gaseous MoBr, name: molybdenum monobromide; ωB97M-V//ωB97X-D3(BJ); Mo 5s share of the extra electron's orbital in the relaxed anion 48 %; Mo 4d share of the extra electron's orbital in the relaxed anion 19 %; Br 4p share of the extra electron's orbital in the relaxed anion 12 %; share of the extra electron's orbital in the relaxed anion that lies outside the free atoms' occupied shells 18 %; root-mean-square radius of the extra electron's orbital in the relaxed anion 2.4 Å